DFT results

Mn4Co3Ni (space group Fmm2, orthorhombic) was studied in MACE-MPA-0 (machine-learned potential), where its shear modulus (Hill average) equals 91.97 GPa, its Young's modulus (Hill average) equals 203.9 GPa, its highest zone-centre vibration of the computed cell equals 250.3 cm⁻¹, its Poisson's ratio (Hill average) equals 0.108, its longitudinal speed of sound in a polycrystal equals 4.921 km/s and its transverse speed of sound in a polycrystal equals 3.262 km/s.